Calculated properties

Calculations on Al6Ga12V in R-3 with r²SCAN yield an ε″ (interband, 0.5 eV) of 111, an ε″ (interband, 0.75 eV) of 85, an ε″ (interband, 1 eV) of 83, an ε″ (interband, 1.25 eV) of 78, an ε″ (interband, 1.5 eV) of 64 and an ε″ (interband, 2 eV) of 44.